4H-SiC in P63mc, vacancy of Si, on the quasi-cubic site of Si, net spin 2 μB at charge -2 and 1 μB at charge -3 by HISS (remark: from an extrapolated curve; such barriers missed their lab check, and real ones can be far lower) → classical electron capture barrier at charge -2 from the configuration coordinate diagram 0.02 eV
atomic C adsorbed on Si-terminated MnP-type RhSi(011) (axes b < a < c) by optB88-vdW//rev-vdW-DF2 (remark: the same calculation in rev-vdW-DF2 missed its lab check) → E_form using CH₄ gas and H₂ gas as references 2.89 eV
the gas-phase dissociation ICN → CI + N, parent molecule: cyanogen iodide by PBE0-D3(BJ)//ωB97X-D3(BJ) (remark: not checked against measurements) → bond dissociation energy (BDE) at 0 K 8.22 eV
GaAs in F-43m, Mn on Ga's site at the intrinsic stacking fault on (111), charge -1 by r²SCAN (VASP) (remark: not checked against measurements; uncertain by about 0.005 eV from the potential step across the fault) → dopant segregation energy at the site closest to the fault plane, taken from the side of the polar fault with the lower dopant energy, negative values meaning segregation is favored -0.025 eV
OSiO adsorbed on the Co/Si-terminated CoSi(100) surface by rev-vdW-DF2 (remark: this method missed its lab check) → formation energy (gas-phase references: H₂O, SiH₄, H₂) -2.24 eV
hydrolysis of the Ge-H bond of GeH(SiH₃)₂-H (SiGe cluster model) in water, adduct-free direct route in pure H₂O, 3 explicit waters in addition to the reactants by ωB97M-V/SMD//B3LYP-D4 (remark: this method missed its lab check; ωB97M-V's barriers for Ge and SiGe are far above those from measured etch rates) → gas-phase electronic contribution to ΔG‡ at 25 °C 191.1 kJ/mol, ΔΔG‡_solv (continuum model, 25 °C) -41.4 kJ/mol, vibrational zero-point term in the activation Gibbs energy at T = 25 °C -7.1 kJ/mol, thermal enthalpy term ΔH‡_therm of the Gibbs energy of activation at 25 °C -2.5 kJ/mol, −TΔS‡ at 25 °C 48.0 kJ/mol
neutral Co atom interacting with a neutral Y atom in vacuum, lowest electronic state found, relative to the separated-atom limit by scalar-relativistic CCSD(T) (remark: not checked against measurements) → interatomic potential energy U(r) at r = 2 Å -1.671 eV
gaseous Co(CO), name: carbonylcobalt by binary-encounter-Bethe (BEB) theory on Hartree-Fock orbitals with an ωB97M-V threshold (remark: not checked against measurements; Hartree-Fock's electronic state may differ from DFT's; spin-contaminated) → total electron-impact ionization cross section at the peak 5.96 Å², electron energy at which the ionization cross section peaks 88 eV
bare Co(0001), F atom (bonded to Mo; F-Mo 1.86 Å) of intact adsorbed MoF6, coverage 1.19 per nm² by RPBE ΔSCF on r²SCAN+rVV10 geometries (remark: its lab check passed, but had no case like this; at best metastable, as a reacted form is lower; a charge-transfer final state, so the main line may lie higher) → F 1s XPS peak position on a Fermi-referenced binding-energy scale calibrated with one measured line 683.34 eV
gas-phase reaction Si(CH3)3(NHSi(CH3)3) + cyclo[OSiH2OSiH2OSiH2] → Si(CH3)3(NHSiH2OSiH2OSiH2OSi(CH3)3), second reactant: a molecular model of a siloxane ring of three Si; surface modeled: silica by transition-state theory with Eckart tunneling on PW6B95-D3(BJ)//ωB97X-D3(BJ) (remark: not checked against measurements) → common logarithm of the high-pressure limiting rate coefficient in cm³ molecule⁻¹ s⁻¹ at 100 °C -31.2, common logarithm of the high-pressure limiting rate coefficient in cm³ molecule⁻¹ s⁻¹ at 200 °C -28.2, common logarithm of the high-pressure limiting rate coefficient in cm³ molecule⁻¹ s⁻¹ at 300 °C -26.2, common logarithm of the high-pressure limiting rate coefficient in cm³ molecule⁻¹ s⁻¹ at 400 °C -24.8
the gas-phase silylation MoOCl4 + SiHCl3 → MoO(SiCl3)Cl3 + HCl by transition-state theory with Eckart tunneling on CCSD(T)//ωB97X-D3(BJ) (ωB97X-V for some structures) (remark: not checked against measurements; its basis overbinds saddles with such heavy atoms, so the barrier is probably too low) → common logarithm of the high-pressure limiting rate coefficient in cm³ molecule⁻¹ s⁻¹ at 100 °C -34.0, common logarithm of the high-pressure limiting rate coefficient in cm³ molecule⁻¹ s⁻¹ at 200 °C -30.0, common logarithm of the high-pressure limiting rate coefficient in cm³ molecule⁻¹ s⁻¹ at 300 °C -27.3, common logarithm of the high-pressure limiting rate coefficient in cm³ molecule⁻¹ s⁻¹ at 400 °C -25.4
gas-phase dissociative electron attachment e⁻ + nPrCOOH → CH3CH2CH2CO2⁻ + H, parent molecule: butyric acid by CCSD(T)//ωB97X-D3(BJ) (remark: not checked against measurements) → minimum energy thermochemically required for the reaction at 0 K 1.35 eV
the reaction Al(CH3)2Cl2* → Al(CH3)Cl2* + CH3* on Al/Rh-terminated RhAl(110) by rev-vdW-DF2 → TS Al···C distance (bond cleavage) 3.10 Å, imaginary frequency of the transition state (magnitude, rigid slab) 122 cm-1, net adsorbate charge at the transition state from Bader analysis -0.61 e, ZPVE correction to the forward barrier height -0.01 eV
the reaction CH3CCH* → CH3CC* + H* on Cu(111) by RPBE//rev-vdW-DF2 (remark: not checked against measurements) → reaction energy for separately adsorbed reactants and products 0.37 eV
amorphous phase of In-Ga-Zn-O with 1:3:2 cation stoichiometry, Ga atom (bonded to 4 O; 3.58 Å from the defect) at an O vacancy holding one H (charge -1; as H on metal; the missing O was bonded to 2 In and 1 Ga; nearest metals In at 1.4 Å, In at 1.8 Å, Ga at 2.3 Å, Zn at 3.4 Å and Zn at 3.4 Å) by LAK on r²SCAN geometries (remark: such values missed their lab check; a learned potential made the glass; metals trap two of the electrons, and in HSE06 such forms are almost never as stable as charge +1; the sign means little, as η is near 1) → ⁷¹Ga quadrupolar coupling constant C_Q 14.0 MHz
wurtzite GaN with Ge on 18.8% of the cation sites and compensating vacancies on 6.25% of the cation sites, stress-free, one quasi-random Ga36Ge9N48 cell by DFT (LDA) (remark: not checked against measurements) → a-axis length 3.146 Å, lattice constant c 5.128 Å
an adlayer of SiH3 on Si-terminated tetragonal WSi2(112), 1.24 nm² cell by optB88-vdW//rev-vdW-DF2 (remark: not checked against measurements) → average formation energy per adsorbate at a coverage of 2.4 nm⁻², relative to gas-phase SiH₄ and H₂ -0.82 eV, average formation energy per adsorbate at a coverage of 3.2 nm⁻², relative to gas-phase SiH₄ and H₂ -0.81 eV, average formation energy per adsorbate at a coverage of 4.0 nm⁻², relative to gas-phase SiH₄ and H₂ -0.78 eV, average formation energy per adsorbate at a coverage of 4.8 nm⁻², relative to gas-phase SiH₄ and H₂ -0.75 eV, average formation energy per adsorbate at a coverage of 5.6 nm⁻², relative to gas-phase SiH₄ and H₂ -0.65 eV, average formation energy per adsorbate at a coverage of 6.4 nm⁻², relative to gas-phase SiH₄ and H₂ -0.55 eV
dissociation of gaseous Be(OH) into Be and OH by PBE0-D3(BJ)//ωB97X-D3(BJ) (remark: not checked against measurements) → bond dissociation energy (BDE) at 0 K 4.66 eV
TiN in Fm3̄m, compressive loading in the [100] direction, uniaxial stress state by DFT-r2SCAN (remark: past the first instability in r2SCAN) → compressive true stress σ_true at 14% compressive strain 177.9 GPa, compressive true stress σ_true at 16% compressive strain 225.6 GPa, compressive true stress σ_true at 18% compressive strain 280.0 GPa, compressive true stress σ_true at 20% compressive strain 342.8 GPa, compressive true stress σ_true at 22% compressive strain 410.5 GPa, compressive true stress σ_true at 24% compressive strain 475.9 GPa
substitutional Rh at a site 2.1 Å below the Mo(110) surface by r²SCAN+rVV10 on rescaled rev-vdW-DF2 geometries (remark: the same calculation in rev-vdW-DF2 missed its lab check on pure metals) → reaction energy ΔE for host + Rh(s) → Rh-substituted host + Mo(s) 0.61 eV, segregation energy ΔE_seg referenced to a like site 4.4 Å beneath the surface (negative values favour this site) 0.01 eV
dissociation of adsorbed SiFI₃ into SiFI₂* and I* on Si-terminated NbSi₂(101̄2) by harmonic transition-state theory on optB88-vdW//rev-vdW-DF2 (remark: the same calculation in rev-vdW-DF2 missed its lab check on barriers) → log10 k_fwd (s⁻¹) at 200 °C 11.1, log10 k_fwd (s⁻¹) at 300 °C 11.4, log10 k_fwd (s⁻¹) at 400 °C 11.6, log₁₀(k_−1/s⁻¹), reverse step, per site with θ = 1 for each reacting adsorbate, T = 300 °C -2.2, log10 γ at 300 °C, γ = reaction probability per gas-surface collision -0.1
aqueous cleavage of the Si-C bond of Si(OH)2-CH2 in the ring Si(OH)2CH2(SiH2CH2)2 (a cluster model of SiC or SiCO) by F⁻, 3 extra explicit H2O, [etchant] = 1 M, associative pathway by ωB97M-V/SMD//B3LYP-D4 (remark: this method missed its lab check) → overall free-energy barrier ΔG‡ (25 °C, largest climb from the reactants or any earlier minimum) 145.1 kJ/mol, log10(k_Eyring/s⁻¹) per bond at 25 °C with 1 mol/L etchant -12.6, log_10 of the per-bond second-order Eyring rate constant (M⁻¹ s⁻¹) at 25 °C in the dilute limit -12.6
HfO₂ on InGaZn₄O₇ (both amorphous), O atom (bonded to 1 Ga at 1.81 Å and 3 Zn at 2.02 to 2.07 Å; 6.9 Å into the amorphous InGaZn4O7 from the interface) in a stack by DFT-HSE06 (remark: one small model of the interface) → IAO partial charge on O in the ground state -1.14 e
am-InGaZnO₄, O atom (bonded to 1 In and 2 Ga; 3.89 Å from the defect) at interstitial H (charge +1; as a hydroxyl; nearest metals Ga at 2.5 Å, In at 2.6 Å, In at 2.8 Å, Zn at 2.8 Å and Ga at 2.8 Å) by HSE06 on r²SCAN geometries (remark: such values missed their lab check; a learned potential made the glass) → ¹⁷O NMR quadrupolar coupling parameter C_Q 5.17 MHz